Computed values

Q: What does r2SCAN+rVV10 give for triclinic C15H15N5O4 (P-1)?
A: The electron mass (at 18° from [1−1−1]) is 10 m_e, the electron mass (at 18° from [110]) is 23 m_e and the electron mass (at 17° from [101]) is 48 m_e.

Q: What does r2SCAN+rVV10 give for monoclinic NaAc2InTe4 (P2/m)?
A: The electron mass (at 7° from a) is 0.46 m_e, the electron mass (along b) is 0.47 m_e and the electron mass (at 7° from the normal to the ab plane) is 0.66 m_e.

Task: estimate the r2SCAN+rVV10 result for monoclinic K2MnZr2Se6 (C2/m).
Answer: electron mass (at 3° from a) 0.71 m_e, electron mass (along b) 0.88 m_e and electron mass (at 3° from the normal to the ab plane) 2.8 m_e

Q: What does r2SCAN+U give for monoclinic Na4ZnFeO6 (C2)?
A: The electron mass (along b) is 11 m_e and the electron mass (at 13° from [101]) is 22 m_e.

Task: estimate the r2SCAN+rVV10 result for monoclinic C9H13NO6S (P21).
Answer: electron mass (along b) 9.5 m_e and electron mass (at 4° from the normal to the bc plane) 26 m_e

Q: What does r2SCAN+rVV10 give for Rb2Li2NpTe4 (C2/m)?
A: The electron mass (along b) is 2.7 m_e, the electron mass (at 8° from the normal to the bc plane) is 7.2 m_e and the electron mass (at 8° from c) is 24 m_e.

Q: What does r2SCAN+rVV10 give for trigonal KBiPdCl6 (P312)?
A: The electron mass (in the ab plane) is 11 m_e and the electron mass (along c) is 7.9 m_e.

Q: What does r²SCAN give for monoclinic Ag3SiF7 (Cm)?
A: The electron mass (along b) is 0.59 m_e, the electron mass (at 5° from a) is 0.60 m_e and the electron mass (at 5° from the normal to the ab plane) is 0.68 m_e.

Q: What does r²SCAN give for monoclinic Na2PdP2O7 (C2/c)?
A: The electron mass (along c) is 2.6 m_e and the electron mass (along b) is 9.6 m_e.

Task: estimate the r²SCAN result for NaTlHgF6 (P42nm).
Answer: electron mass (in the ab plane) 0.52 m_e and electron mass (along c) 0.49 m_e

Task: estimate the r2SCAN+rVV10 result for tetragonal CH3O7PrS (P43).
Answer: electron mass (in the ab plane) 36 m_e and electron mass (along c) 2.6 m_e

Task: estimate the r²SCAN result for orthorhombic RbPbRhF6 (Imma).
Answer: electron mass (along a) 0.80 m_e